First-principles data

DFT-r2SCAN predicts that monoclinic strontium niobium oxide SrNb2O5 [No. 10] has a ΔH_f of -3.00 eV/atom.
DFT-r2SCAN predicts that hexagonal Hf-Zr compound HfZr2 [No. 194] has a ΔH_f of 0.01 eV/atom.
r2SCAN+rVV10 gives orthorhombic Bi2Al4O8(O2) [No. 62] (no spin) a ΔH_f of -2.49 eV/atom.
DFT-r2SCAN predicts that ZnOs2O6 [P42/mnm] has a ΔH_f of -1.24 eV/atom.